First-principles data

8H-silicon carbide (space group P6$_3$mc), Al$_{C}$, site 2b at 1/3 2/3 0.22
functional: HSE06
remark: further charges may be stable
spectral width of the emission at T = 300 K (h⁺ capture, initial q = -1): 0.43 eV

brownmillerite-type Ca$_2$MnGaO$_5$(110) (space group Ima2), half a layer of Mn termination above CaO
functional: r²SCAN
displacement of surface manganese atoms away from the middle of the slab: -0.19 Å